| Compound | Space group | System | Theory | Remark | Result |
|---|---|---|---|---|---|
| BiAsSe3 | - | neutral Se monovacancy (next to 3 As) in a sheet, 45-atom simulation cell, with respect to the elemental phases | hybrid DFT (HSE06) | doubtful: it includes the strain energy of another functional's geometry | ΔEf 1.61 eV |
| (100) Ru3TaTi2 surface | Cmmm, orthorhombic | t_film = 8.7 Å | DFT (r2SCAN) | - | avg. NN distance rNN 2.604 angstrom; slab thickness between the outermost nuclei 6.680 angstrom; smallest interatomic separation 2.534 angstrom |
| (110) RhLiNa2H6 surface | Fm-3m, cubic | t_film = 10.2 Å | MS-B86bl | doubtful: it includes the strain energy of another functional's geometry | γ_surf 0.47 J/m² |
| PtBr2I2 | P-1 | neutral Br vacancy (site 2 of 2), 30-atom cell | DFT (r2SCAN) | - | calculated width of the largest electronic gap close to EF 0.647 eV; calculated energy gap between occupied and unoccupied states 0.647 eV |
| HgCs2F5 | P4/mmm, tetragonal | neutral F monovacancy (5-fold site), 32-atom host supercell | DFT (r2SCAN) | - | density of states N(E) averaged over approximately EF ± 0.4 eV 0.394 states/eV per atom |
| Sr2MnPt3Si4 | C222 | Pd substituting for Pt (4-fold site), 1 in 9 | vdW-DF2 | doubtful: it includes the strain energy of another functional's geometry | substitutional energy 0.48 eV |
| (110) Ag2CaSr surface | P4/mmm, tetragonal | t_film = 5.3 Å | hybrid DFT (HSE06) | - | work function φ 2.45 eV |
| ZrAgScS4 | Imma, orthorhombic | - | DFT-PBEsol | - | mean atomic volume 21.3 A^3/atom |
| (110) half-Heusler PdMgSb surface | - | t_film = 19.9 Å | HISS | - | work function φ 4.57 eV |
| L12 TiIr3 | Pm-3m | Cd substituting for Ir, 1 in 24 | DFT (r2SCAN) | - | lattice parameter along the a axis 3.863 angstrom; mean dopant–neighbour distance over the 12 closest atoms 2.785 angstrom; relative change in volume per atom 0.953 % |
| AuTi | - | thin (100)-oriented layer, approximately 14 Å thick, with Pt on the outermost Au sites | DFT-PBEsol | doubtful | total magnetic moment per atom 0.08 μ_B/atom |
| Fe3Zr2Si | P63/mmc, hexagonal | - | r2SCAN+rVV10 | - | total magnetic moment per atom 0.73 μ_B/atom |